Computed values

[DFT (PBEsol)] LuTiNO2 (Imma): hole effective mass m_h* harmonically averaged over directions = 0.240 m_e, median energy of optical transitions = 3.839 eV
[LAK] Sc3InO (Pm-3m), +1.5% uniaxial strain along [111]: computed bandgap = 0.00 eV
[r2SCAN+D3(BJ)] C6H2F4O2 (P21/c), at 3 GPa: mean atomic volume = 9.0 Å³/atom
[HSE06 hybrid DFT] ScCrO4 (Cmcm): magnetic moment = 0.17 μB/atom
[SOGGA] WNb3S7Te (Pm): density of electronic states g(E) within roughly 0.4 eV on either side of the Fermi level = 0.603 states/eV per atom
[rev-vdW-DF2] ordered Hf0.75Zr0.25Se0.75Te1.25 (P3m1), at 4 GPa: mean atomic volume = 25.3 Å³/atom
[r2SCAN meta-GGA] BaSe2S (P-42_1m): electron effective mass = 0.50 m_e
[PET-OMat-S (machine-learned potential)] Pd6CuAu (P2/m): formation enthalpy = -0.05 eV per atom
[WC] CGeSi3 (Imm2): density of electronic states g(E) within roughly 0.2 eV on either side of the Fermi level = 0.052 states/eV per atom
[DFT (PBEsol)] Co2IrAl4 (R-3m): elastic stiffness coefficient c33 = 301.8 GPa, elastic stiffness coefficient c44 = 81.48 GPa, Hill-averaged Poisson ratio = 0.260, longitudinal acoustic velocity (polycrystalline average) = 6.276 km s⁻¹, polycrystalline shear wave velocity = 3.574 km s⁻¹, θ_D^el = 499.0 K
[HSE06 hybrid DFT] Ca2Pd6Ga (C2/m), -2% uniaxial strain along [100]: computed bandgap = 0.00 eV
[HSE06 hybrid DFT] Pb2ZnO2Cl2 (C2/m), +1.5% biaxial strain in the (001) plane: computed E_g (direct) = 3.574 eV